Calculated properties

CdZn4MgS6 [C2] was studied in GGA-PBEsol, where its mean distance from the S site to its 4 nearest neighbours equals 2.378 Å.
ordered Cd0.25Zn0.75S [Pm] was studied in GGA-PBEsol, where its mean distance from the S site to its 4 nearest neighbours equals 2.376 Å.
BeMgS4 [P21/c] was studied in GGA-PBE, where its mean distance from the S site to its 4 nearest neighbours equals 2.378 Å.
Within r²SCAN, β-sodium hydrogen sulfate is found to have a mean distance from the S site to its 4 nearest neighbours of 1.485 Å.
ordered Cd0.6Hg0.2Zn0.2S [Cm] was studied in GGA-PBEsol, where its mean distance from the S site to its 4 nearest neighbours equals 2.487 Å.